{"formula": "spinel MgRh2O4", "sg": "Fd-3m", "xc": "GLLB-SC", "hole effective mass (harmonic mean over directions) [m0]": 2.827}
{"formula": "tetragonal Al3 P2 Sb1", "sg": "No. 119", "case": "(001) plane strained biaxially by +1.6%, remaining dimensions unchanged", "xc": "DFT (PBEsol)", "remark": "doubtful", "hole effective mass (harmonic mean over directions) [m0]": 0.263}
{"formula": "orthorhombic Al3 N1 P2", "sg": "No. 36", "xc": "optB88-vdW", "hole effective mass (harmonic mean over directions) [m0]": 0.641}
{"formula": "trigonal In1 N3 Y2", "sg": "No. 164", "xc": "optB88-vdW", "remark": "doubtful", "hole effective mass (harmonic mean over directions) [m0]": 0.567}
{"formula": "ZnSiN2", "sg": "R3m", "case": "-1.5% biaxial strain in the (0001) plane", "xc": "vdW-DF", "hole effective mass (harmonic mean over directions) [m0]": 0.627, "strain energy Es [meV per atom]": 6.237, "mean in-plane stress (negative in compression) [GPa]": -5.802}
{"formula": "cubic BaSnO3", "sg": "Pm-3m", "xc": "DFT (PBE)", "remark": "doubtful", "hole effective mass (harmonic mean over directions) [m0]": 1.015}
{"formula": "tetragonal ordered AlP0.5As0.5", "sg": "No. 115", "case": "(001) plane strained biaxially by +2%, remaining dimensions unchanged", "xc": "DFT (PBEsol)", "hole effective mass (harmonic mean over directions) [m0]": 0.266, "strain energy Es [meV per atom]": 9.159, "mean in-plane stress (negative in compression) [GPa]": 3.283}
{"formula": "ZnO", "sg": "F-43m", "case": "-1.2% uniaxial strain along [110]", "xc": "DFT (PBEsol)", "hole effective mass (harmonic mean over directions) [m0]": 0.342, "shear modulus (VRH average) [GPa]": 38.40, "modulus of elasticity (Hill average) [GPa]": 106.1, "strain energy Es [meV per atom]": 0.749, "axial stress under uniaxial loading (tensile positive) [GPa]": -1.273, "measured": "unstrained ZnO (P63mc): shear modulus 47 GPa, Young's modulus 124 GPa (298 K); unstrained ZnO (wurtzite, P63mc): hole mass 0.59 m_e (single value)"}
{"formula": "Ga1 P1", "case": "(001) biaxial strain, ε = -1.5%", "xc": "rSCAN", "hole effective mass (harmonic mean over directions) [m0]": 0.228, "strain energy Es [meV per atom]": 4.541, "mean in-plane stress (negative in compression) [GPa]": -2.376, "measured": "unstrained Ga1 P1 (F-43m): hole mass 0.5 m_e (mean value)"}
{"formula": "HfNiGe", "sg": "F-43m", "case": "-2.4% biaxial strain in the (001) plane", "xc": "DFT (PBEsol)", "hole effective mass (harmonic mean over directions) [m0]": 0.519, "strain energy Es [meV per atom]": 18.61, "mean in-plane stress (negative in compression) [GPa]": -7.874}
{"formula": "cubic Ba1 Pb3 Se4", "sg": "No. 221", "xc": "WC", "hole effective mass (harmonic mean over directions) [m0]": 0.138}
{"formula": "half-Heusler ZrCoSb", "sg": "F-43m", "xc": "DFT-LDA", "hole effective mass (harmonic mean over directions) [m0]": 1.213}